Computed values

* C2PbSc4TlY2 (I4/mmm, No. 139): r2SCAN magnetic moment per atom 0.00 μB per atom
* ThPt2Al2 (I4/mmm): PBE magnetic moment per atom 0.00 μB per atom
* CaGa3GeNi (I4mm, No. 107): r2SCAN magnetic moment per atom 0.00 μB per atom
* B3Ba2ClS6 (R32, No. 155): HSE06 magnetic moment per atom 0.00 μB per atom
* ClHg2P3 (C2/c, No. 15): HSE06 magnetic moment per atom 0.00 μB per atom
* Al3HfN5Zn (P3m1, No. 156): r2SCAN magnetic moment per atom 0.00 μB per atom
* SnZr3 (Pm-3m, No. 221): r2SCAN magnetic moment per atom 0.00 μB per atom
* Ga3HHf3Ta2 (P63/mcm, No. 193): r2SCAN magnetic moment per atom 0.00 μB per atom
* Cl4PtRb2 (P4/mmm, No. 123): r2SCAN magnetic moment per atom 0.00 μB per atom
* CaHIO (P3m1, No. 156): r²SCAN+rVV10 magnetic moment per atom 0.00 μB per atom
* B4CaFe4La (P4/mmm, No. 123): r²SCAN+rVV10 magnetic moment per atom 0.00 μB per atom
* CCs2O3 (P21/c, No. 14): r2SCAN magnetic moment per atom 0.00 μB per atom
* CaO3Si (Cmcm, No. 63): r2SCAN magnetic moment per atom 0.00 μB per atom
* AsCoNTh (P4/nmm, No. 129): r2SCAN (remark: the magnetic order is undecided) magnetic moment per atom 0.15 μB per atom
* Cu2Li2NaP2 (P63mc, No. 186): r2SCAN magnetic moment per atom 0.00 μB per atom
* BClO3Tl4 (Amm2, No. 38): r2SCAN magnetic moment per atom 0.00 μB per atom
* BBrH6Sr2 (R3m, No. 160): r2SCAN magnetic moment per atom 0.00 μB per atom
* Ba3CN2O2 (P-3m1, No. 164): HSE06+D3 magnetic moment per atom 0.00 μB per atom
* NaP2SbSe6 (P21, No. 4): r2SCAN magnetic moment per atom 0.00 μB per atom
* CaMg2Sn2 (I4/mmm, No. 139): r2SCAN magnetic moment per atom 0.00 μB per atom
* CaGeP2Se6 (P21): r2SCAN magnetic moment per atom 0.00 μB per atom
* KLi2P2Ru2 (I4/mmm, No. 139): r²SCAN+rVV10 magnetic moment per atom 0.10 μB per atom
* InSiHSe4 (P2): PBEsol magnetic moment per atom 0.00 μB per atom
* Ca3La2Pd2 (C2/c, No. 15): r2SCAN magnetic moment per atom 0.00 μB per atom
* TaCo (Pmma): PBE magnetic moment per atom 0.00 μB per atom
* Ba2Br3CdI3 (P31m, No. 157): r²SCAN+rVV10 magnetic moment per atom 0.00 μB per atom
* half-Heusler TaFeSb (F-43m): r2SCAN magnetic moment per atom 0.00 μB per atom
* Nb2Pd (Fmmm, No. 69): r²SCAN+rVV10 magnetic moment per atom 0.00 μB per atom
* O2RbSc (P63/mmc, No. 194): r2SCAN magnetic moment per atom 0.00 μB per atom
* Al2Se4Zn (I-4, No. 82): r2SCAN magnetic moment per atom 0.00 μB per atom
* O5SeSn (C2/c, No. 15): r²SCAN+rVV10 magnetic moment per atom 0.00 μB per atom
* B2NTi2 (P-6m2, No. 187): r2SCAN magnetic moment per atom 0.00 μB per atom